When an O atom (bonded to 1 Ga and 2 Zn; 3.56 Å from the defect) at interstitial H (charge -1; as a hydroxyl; nearest metals Zn at 2.6 Å, Zn at 2.7 Å, In at 2.7 Å, In at 2.9 Å and Zn at 3.4 Å) in amorphous-phase InGaZnO4 is calculated with r2SCAN (remark: such values missed their lab check; a learned potential made the glass; it may ionize in a larger cell; metals trap two of the electrons, and in HSE06 such forms are almost never as stable as charge +1), the NQCC C_Q for ¹⁷O is -3.34 MHz and the ηQ is 0.87.